HISS run on TaSi in Cmcm, No. 63 finished: wavenumber of the lowest-lying optical phonon at the Brillouin zone centre (negative if imaginary) = 153.4 cm^-1